{"formula": "monoclinic ZrO2", "sg": "P21/c", "case": "Hg on Zr's site, net spin 0 μB at charge 0 and 1 μB at charge -1, in a metastable form at charge 0", "xc": "r2SCAN + one-dimensional multiphonon theory with HSE06 coupling", "remark": "a lower electronic state was found; one charge is never the lowest (negative U); the host also self-traps holes; near or past the s-wave limit, so it only shows fast capture; such values missed their lab check badly, and real capture can be far faster", "direct multiphonon hole capture cross-section at 300 K, charge state -1 [cm²]": 7.7e-15}
{"formula": "4H-carborundum", "case": "S at the Si position, quasi-cubic Si site, spin moment 0 μB in charge state +2 and 1 μB in charge state +1", "xc": "DD-r2SCAN + one-dimensional multiphonon theory with HSE06 coupling", "remark": "the same atoms are lower as another defect; the carrier changes its orbital on the way; from an extrapolated curve; such values missed their lab check badly, and real capture can be far faster", "electron capture cross section by direct multiphonon emission at 300 K for the defect in charge state +2 [cm²]": 3.1e-14}
{"formula": "monoclinic indium gallium zinc oxide (InGaZnO₄)", "sg": "P2/m", "case": "missing O atom paired with Sn at the In position, with cation ordering, the In site having 6 O at 2.19 Å on average and the O site 1 Ga + 3 In at 2.15 Å on average, spin moment 0 μB at charge +3 and 1 μB at charge +2, metastable form taken at charge +2", "xc": "HISS + one-dimensional multiphonon theory with HSE06 coupling", "remark": "one charge is never the lowest (negative U); the pair isn't bound at some charges; one vibration describes it poorly; from an extrapolated curve; near or past the s-wave limit, so it only shows fast capture; such values missed their lab check badly, and real capture can be far faster", "electron capture cross section by direct multiphonon emission at 300 K for the defect in charge state +3 [cm²]": 1.8e-11}
{"formula": "β-Si3N4", "sg": "P63/m", "case": "O on N's site, on the N site with 3 Si neighbours at a mean 1.74 Å, net spin 1 μB at charge -2 and 0 μB at charge -3, in a metastable form at charge -2", "xc": "r2SCAN + one-dimensional multiphonon theory with HSE06 coupling", "remark": "it has rearranged away from the named sites; one charge is never the lowest (negative U); from an extrapolated curve; other routes probably dominate; such values missed their lab check badly, and real capture can be far faster", "direct multiphonon hole capture cross-section at 300 K, charge state -3 [cm²]": 7.4e-22}